At the LDA level, As substituting for Se (site 2 of 2) in Mo2SSe2Te (R3m) (1 in 8) shows a theoretical E_LUMO − E_HOMO of 0.000 eV. According to HSE06, tetragonal Ti5ZnGa2 (I4/mmm) has an electronic DOS in a window of about ±0.2 eV centered on the Fermi energy of 0.593 states/eV per atom. At the r2SCAN level, rhombohedral AlNbC2(11-20) (R-3m) (9.3 Å film) shows a surface energy γ of 2.8 J m-2. At the r2SCAN+rVV10 level, monoclinic Mn3Rh2Se8 (C2/m) (remark: not the ground state) shows a theoretical band gap Eg of 0.0 eV. At the HSE06 level, rhombohedral Sr2YSbO6(11-20) (R-3) (5.9 Å film) shows a theoretical band gap Eg of 4.0 eV. According to HSEsol, orthorhombic Sc6Au5Ag (Cmmm) has an electronic DOS in a window of about ±0.4 eV centered on the Fermi energy of 0.514 states/eV per atom. According to B1WC, monoclinic As2S5 (C2/c) has a theoretical largest gap near EF of 2.244 eV and a theoretical E_LUMO − E_HOMO of 2.244 eV. In experiments on As2S5 (amorphous), the optical gap is 2.2 eV (optical absorption edge). At the r2SCAN level, F substituting for O (site 1 of 3) in RuO2 (C2/m) (1 in 24) shows an electronic DOS in a window of about ±0.4 eV centered on the Fermi energy of 0.600 states/eV per atom. At the PBEsol level, Mg2ZnIn8 (P4/mmm) shows an a-axis length of 4.654 Å and a c-axis lattice parameter of 12.08 Å. According to PBEsol, rhombohedral AcTlSe2(11-20) (R-3m) (6.8 Å film) has an EA of 3.1 eV. At the HSE06 level, tetragonal Rh5CoAl4(110) (P4/mmm) (6.3 Å film) (remark: doubtful: it includes the strain energy of another functional's geometry) shows a surface energy γ of 2.1 J m-2. At the MACE-MPA-0 (machine-learned potential) level, the (010) surface of Co2Pt2NiAl (C2/m) (5.5 Å film) shows a surface energy γ of 1.9 J m-2. At the r2SCAN level, monoclinic Y3Pt2Ni(100) (P21/m) (10.9 Å film) shows an average nearest-neighbor distance of 2.772 Å, a vertical distance between the film's topmost and bottommost nuclei of 9.821 Å and a shortest interatomic distance of 2.647 Å. At the r2SCAN level, a (100) film of SnAs (about 8 Å thick, with In for the outermost Sn) shows a theoretical band gap Eg of 0.0 eV. At the v2-sregTM level, tetragonal Co2ZnGe (P4/mmm) shows an electronic DOS in a window of about ±0.2 eV centered on the Fermi energy of 0.591 states/eV per atom and a ⟨vF⟩ of 2.474 10⁵ m/s. At the r2SCAN level, SrAu2Zn2 (I4/mmm) shows an average volume per atom of 21 Å3/atom.